Calculated properties

With PBE+D3, we obtain for Na2Mg2GeSe (space group Pmm2) (remark: doubtful: it includes the strain energy of another functional's geometry) a ΔHf of -0.46 eV/atom.

Calculations on AuInCl4 (space group R-3m) with r2SCAN meta-GGA (remark: doubtful: it includes the strain energy of another functional's geometry) yield a ΔHf of -0.58 eV/atom.

Calculations on cubic YGe2TaO6 (space group Fm-3m, #225) with DFT (PBE) (remark: doubtful: it includes the strain energy of another functional's geometry) yield a ΔHf of -1.89 eV/atom.

With rSCAN, we obtain for monoclinic ScAl3O6 (space group Pm, #6) (remark: doubtful: it includes the strain energy of another functional's geometry) a ΔHf of -3.25 eV/atom.

In experiments on SiC (β, cubic, F-43m), the formation enthalpy is -65.3 kJ/mol (298 K). Calculations on rock-salt SiC (space group Fm-3m) with r2SCAN meta-GGA (remark: doubtful) yield a ΔHf of 0.47 eV/atom.

With PW91, we obtain for tetragonal RuCuAl4 (space group I422, #97) (remark: doubtful: it includes the strain energy of another functional's geometry) a ΔHf of -0.33 eV/atom.

Calculations on trigonal ZrSiGe2 (space group P3m1, #156) with DFT (PBE) (remark: doubtful: it includes the strain energy of another functional's geometry) yield a ΔHf of 0.30 eV/atom.

Calculations on hexagonal FeTaS4 (space group P-6m2, #187) with SCAN (remark: doubtful: it includes the strain energy of another functional's geometry) yield a ΔHf of -0.73 eV/atom.

With optB86b-vdW, we obtain for Y2Sc5AlN8 (space group C222) a ΔHf of -1.89 eV/atom.

Calculations on NbSi4C4Sn (space group Imm2) with MACE-MPA-0 (machine-learned potential) yield a ΔHf of 0.16 eV/atom.

With MS2, we obtain for hexagonal CuTlO2 (space group P6_3/mmc, #194) (remark: doubtful: it includes the strain energy of another functional's geometry) a ΔHf of -0.52 eV/atom.

With PET-OMat-S (machine-learned potential), we obtain for YScBN3 (space group Imm2) a ΔHf of -0.83 eV/atom.

With PW91, we obtain for rhombohedral TiZn (space group R-3m, #166) a ΔHf of -0.04 eV/atom.

Measurements on SiO2 (crII) find a formation enthalpy of -910.7 kJ/mol (298.15 K). Calculations on fluorite silica with r2SCAN meta-GGA (remark: doubtful: it includes the strain energy of another functional's geometry) yield a ΔHf of -1.70 eV/atom.

Calculations on NaIn (space group C2/m) with MACE-MPA-0 (machine-learned potential) yield a ΔHf of -0.10 eV/atom.

With WC, we obtain for trigonal CdZn2S2Se (space group P3m1, #156) (remark: doubtful: it includes the strain energy of another functional's geometry) a ΔHf of -0.67 eV/atom.